Calculated properties

1. tetragonal magnesium germanium diarsenide (I-42d), temperature: 300: HSE06 κ$_{ph}$ at 300 K along the most thermally conductive direction, from the BTE at the HSE06 level 17.15 W/(m K), isotropic average of κ$_{l}$ at 300 K in the absence of isotopic disorder (HSE06 Boltzmann transport calculation) 16.09 W/(m K), τ$_{4ph}$⁻¹/τ$_{tot}$⁻¹ for heat-carrying phonons at T = 300 K (HSE06, Boltzmann equation) 10.0 %, HSE06 BTE mean free path Λ$_{50}$ at 50% thermal conductivity accumulation at 300 K 177.8 nm, a-axis lattice thermal conductivity at 300 K (BTE, HSE06) 15.00 W/(m K), κ$_{ph}$,b (300 K, HSE06 BTE) 15.00 W/(m K)
2. HfWNi2B2 (Pmn21): r²SCAN bulk modulus 273 GPa